Simulation summary

Task: estimate the TASK on r2SCAN geometries result for heavily carbon-doped BP (F-43m, 1.3×10²¹ dopant atoms/cm³ on 3.12% of the boron sites) (periodic array of neutral dopants, at the undoped r2SCAN lattice, no spin-orbit coupling) (remark: the same calculation in HSE06 missed its lab check; the Fermi level is uncertain).
Answer: Fermi energy referenced to the VBM 1.653 eV

Q: What does LAK on r2SCAN geometries give for In2O3 (Ia-3) with Mo on 1.56% of the In sites (4.8×10²⁰ cm⁻³) (periodic array of neutral dopants, site beside 6 O, at the undoped r2SCAN lattice, site symmetry -3, no spin-orbit coupling) (remark: the same calculation in HSE06 missed its lab check; another form is close in energy, and other methods may prefer it; dopant states pin the Fermi level, so the carrier count is an estimate)?
A: The Fermi energy referenced to the VBM is 2.368 eV and the absorption-edge blueshift is 0.448 eV.